We ran DFT (PBE) on the (010) surface of MgCdZn2O4 (Amm2) (8.0 Å film) and found that its computed band gap is 0.0 eV.
When the Ti_Ta defect in TaNi3 (Pmmn) (substitution level 1/8) is calculated with DFT (PBE), the substitution energy is -0.3 eV.